Simulation summary

Calculations on orthorhombic ordered Sr₀.₅Ca₀.₅F₂ (space group Cmc2₁) with r²SCAN yield a density ρ of 3.50 g cm⁻³, an energy relative to competing phases of 119 meV atom⁻¹ and a cohesive energy of the solid of 5.36 eV/atom.
With r2SCAN+rVV10, we obtain for rhombohedral La₂CCl (space group R-3m) a density ρ of 5.79 g cm⁻³, an energy relative to competing phases of -49 meV atom⁻¹, a cohesive energy of the solid of 5.67 eV/atom and a density of states at the Fermi energy of 0.40 per eV per atom.